Computed values

- CuGaI2Br2 (C2/m, no. 12): DFT (LDA) (remark: doubtful: it includes the strain energy of another functional's geometry) energy relative to the composition-weighted average of CuGaBr4 and CuGaI4 in their C2/m forms 5.168 meV atom⁻¹